InAc3N (110) [Pm-3m] | r2SCAN | workfunction: 2.39 eV
HgAg2SiTe3Se [Cm] | r2SCAN+rVV10 | enthalpy of formation: -0.14 eV per atom
Zr4As3 (110) [I-43d] | r2SCAN | workfunction: 2.99 eV
AlTe3 [P-3m1] | r2SCAN+D4 | net spin moment: 0.00 Bohr magnetons per atom
AlTcTi2 [Pmma] | r2SCAN | D_calc: 5.93 g/cm³ | decomposition energy (negative if stable): 6 meV atom⁻¹ | DOS at E_F: 0.27 per eV per atom
Al2Ru3FeTa2 [P-4m2] | r2SCAN | D_calc: 11.41 g/cm³ | decomposition energy (negative if stable): 23 meV atom⁻¹ | cohesive energy: 6.51 eV per atom
Y2Ca3Si3O12 [I41/acd] | an estimate of Ce³⁺'s light (r2SCAN+U ΔSCF and a learned potential's force constants, scaled to measurement) | predicted energy of the 5d–4f luminescence of Ce³⁺: 2.08 eV
NiBi2O6 [P42/mnm] | HSE06 | enthalpy of formation: -0.88 eV per atom
Ru2LuSi2 (105) [I4/mmm] | r2SCAN | specific surface energy: 1.86 J m-2
GaBe2PN4 [I-42m] | r2SCAN | modulus of rigidity (G): 172 GPa | Young's modulus (Y): 412 GPa
CaF2-type Al2Pt | r2SCAN, from the Fermi surface | average unscreened plasma frequency: 8.19 eV
Ga2SiO5 [Pnma], carriers: electrons | HSE06 | effective mass m* of electrons along the axis of smallest mass from the HSE06 hybrid functional: 0.33 m_e | HSE06 electron effective mass along the heaviest direction: 0.41 m_e | assured electron DOS mass m_de calculated with the HSE06 hybrid functional: 0.37 m_e | HSE06 Fermi surface complexity factor for electrons: 1 | assured electron complexity factor (HSE06): 1 | HSE06 minimum direct CB1–CB2 splitting near the CBM: 2.55 eV
chalcopyrite SnZnN2 | HSE06 | calculated direct gap E_g^dir: 1.18 eV | calculated E_g (with SOC): 1.18 eV
Hf4N5 [I4/m], (100) surface | r2SCAN | specific surface energy: 1.70 J m-2
Sc4Te4Se [C2/m] | r2SCAN+rVV10 | net spin moment: 0.00 Bohr magnetons per atom
NiCo8 [I4/mmm], dilute Cu solute | r2SCAN | E_sol(Cu): 0.32 eV | E_sol(Cu) at the solubility limit: 0.32 eV | Cu solute misfit volume ΔV: 0.9 Å3 | enthalpy of solution at saturation relative to that from the pure element: 0.00 eV
Zr5Mg4 [P63mc] | r2SCAN | modulus of rigidity (G): 23 GPa | Young's modulus (Y): 63 GPa
AlFe10 [I4/mmm] | r2SCAN | compression modulus: 166 GPa
TiBaO3 [Pnma] | HSE06 | calculated energy gap: 4.41 eV; vs experiment: TiBaO3 (perovskite): band gap = 3.2 eV (approximate, undoped)
GeMoO4 [P21212] | r2SCAN+U | volume per atom: 10.3 Å3/atom
Ta5S [P4/nmm] | r2SCAN+rVV10 | enthalpy of formation: -0.36 eV per atom
NiCo3 (0001) [P63/mmc] | r2SCAN (remark: on (0001), next to Co and Ni) | r2SCAN dissociative adsorption energy of H2S (adjacent fragments): -2.18 eV
ZnMg8N6 [P63/mcm] | r2SCAN | volume per atom: 12.4 Å3/atom
Pd3TeO6 [Ia-3] | r2SCAN | net spin moment: 0.00 Bohr magnetons per atom
IrAl5Ga2O12 (100) [P-1] | r2SCAN | specific surface energy: 0.78 J m-2
ordered Ga0.5Al0.5Ge0.75Si0.25Se [R3m] | r2SCAN+rVV10 | D_calc: 4.37 g/cm³ | decomposition energy (negative if stable): 21 meV atom⁻¹ | cohesive energy: 3.95 eV per atom
Sn2Ga23As11P12 [P3m1] | HSE06 | net spin moment: 0.00 Bohr magnetons per atom
HfMgSi2Te6 [R3] | G0W0 from r2SCAN (with r2SCAN's spin-orbit coupling added) | minimum vertical band gap from one-shot GW with spin-orbit coupling: 2.14 eV | calculated G0W0+SOC direct–fundamental gap difference: 0.37 eV
HfNiF7 [P212121] | r2SCAN+rVV10 (remark: the magnetic order is undecided) | maximum local magnetic moment: 2.18 Bohr magnetons | magnetisation μ_0M: 0.33 T | energy of the lowest non-ferromagnetic order relative to the ferromagnetic state: 0.0 meV per magnetic atom
In2BiAsS2 [P3m1] | rev-vdW-DF2 | enthalpy of formation: -0.33 eV per atom
Ga12CrMg3As16 [I-43m] | r2SCAN+rVV10 | maximum local magnetic moment: 2.50 Bohr magnetons | magnetisation μ_0M: 0.00 T | absolute spin polarisation at the Fermi level: 0.00 % | energy of the lowest non-ferromagnetic order relative to the ferromagnetic state: -13 meV per magnetic atom
In2SeS2 [R-3m], Cl-for-S substitution (ClS) | the study of a defect (r2SCAN+rVV10, against HSE06's band edges) | defect formation energy E_f (E_F at midgap, most favorable chemical potentials): -0.68 eV